Simulation summary

Formula	System	Theory	Remark	Electron donation from the defect to the bottom electrode (BE) atoms by Bader partitioning	ΔN$_e$ (Bader, defect to top electrode's own atoms)	Moved-O Bader charge [e]	z-depth of the moved O relative to the electrode's first metal plane (positive into the electrode) [angstrom]
shorted metal-ferroelectric-metal structure of Pca2_1 Hf$_{0.5}$Zr$_{0.5}$O$_2$(001) with Cu(111) as top and bottom electrodes	8 cation planes thick, ordered alloy, fcc Cu strained to fit the film, abrupt single-domain model, polarization counted from cubic fluorite, polarized from bottom to top, with one O moved from the film's outermost layer into the electrode at the bottom interface, one per 79 Å², neutral cell	r2SCAN+rVV10	not checked against measurements; the moved atom left the layer that it was put in	0.15	-0.04	-1.23	-1.48